First-principles data

crystal	symmetry	case	functional	remark	result
tetragonal strontium tin oxide	-	nitrogen dopant on an oxygen site, Wyckoff site 4a, x = 0, y = 0, z = 0.25	r2SCAN with HSE06 band edges	-	ZPL for capture of a valence-band hole (initial charge state -1) 2.32 eV; relaxation energy for hole capture in charge state -1 1.04 eV; average phonon energy for hole capture in charge state -1 46 meV; lower bound on the HR factor for hole capture at charge -1 22.3; classical barrier height E<sub>b</sub> for nonradiative h⁺ capture at q = -1 0.40 eV; peak photon energy emitted if hole capture by the -1 charge state is radiative 1.28 eV
alpha-diplatinum silicide	-	bismuth dissolved at low concentration	r2SCAN	it replaces Si; with a chemical potential of -1.88 eV for the replaced atom	solution enthalpy referenced to the pure solute element 1.59 eV
cubic diamond (carbon)	-	substitutional phosphorus neighboring substitutional sulfur	HSE06	shallow levels aren't counted	q<sub>min</sub> (most negative stable charge) -2 e
tin(IV) oxide	P4<sub>2</sub>/mnm	diffusion of interstitial gold, rutile, 1+ charge state	HSE06	-	migration energy (E<sub>m</sub>) parallel to [0 0 1] 0.18 eV
defect chalcopyrite zinc gallium telluride	-	tellurium-site vacancy, growth conditions most conducive to defect formation	r2SCAN+rVV10 with HSE06 band edges	-	defect formation energy at mid-gap 1.98 eV
GaMg<sub>2</sub>PN<sub>4</sub>	Pmn2<sub>1</sub>	neutral magnesium-site vacancy, magnesium chemical potential at its upper limit	r2SCAN	-	formation enthalpy 6.3 eV
CsSbP<sub>2</sub>O<sub>8</sub>	P-3	cesium-site vacancy	r2SCAN with HSE06 band edges	further charges may be stable	number of unpaired electrons per defect of charge 0 1; number of unpaired electrons per defect of charge -1 0.00
CaGe<sub>3</sub>Br<sub>8</sub>	R-3m	-	r2SCAN+rVV10	-	calculated bandgap in the monolayer limit 2.88 eV; calculated minimum vertical band gap of the free-standing layer 3.40 eV